| crystal | system | method | remark | mean reaction energy (from zero up to this coverage) [eV] |
|---|---|---|---|---|
| initially bare In0.5Ga0.5As(110), after adsorbing 1.4 Cl per nm² | reaction 1/2 Cl2(g) → Cl(surface), 1.46 nm² cell | RPBE//r²SCAN+rVV10 | r2SCAN+rVV10 missed its lab check on metals; a rebuilt layer, which a real surface needn't reach; the alloy is an ordered stand-in | -1.49 |